First-principles data

Crystal  Case  Method  Remark  Result
bare TiN(100) slab  MoCl5 adsorbed on a full inhibitor layer of butylphosphonic acid (bound by BuPO3H2 → PC4H10O3* + ½ H2; 5.6 per nm²), less one molecule per cell,, 1.78 nm² cell  rev-vdW-DF2//r2SCAN+rVV10  not checked against measurements; the adsorbed precursor is ionized, so this holds only at about one per cell  adsorption energy of the intact molecule, negative when bound -1.26 eV
amorphous phase of In-Ga-Zn-O with 4:1:1 cation stoichiometry  O atom (bonded to 3 In and 1 Zn; 3.34 Å from the defect) at an O vacancy holding one H (charge +1; as H on metal; the missing O was bonded to 3 In and 1 Ga; nearest metals In at 2.2 Å, In at 2.3 Å, Zn at 2.8 Å, In at 2.8 Å and Ga at 3.3 Å)  r2SCAN meta-GGA  not checked against measurements; a learned potential made the glass; without the cell's charged background, about 0.2 eV higher per unit of positive charge; with the core hole its sign may differ  initial-state oxygen 1s core-electron binding energy minus its mean value in the film without defects -0.07 eV; ΔEB(O 1s, initial state) with respect to the same site in the defect-free cell 0.03 eV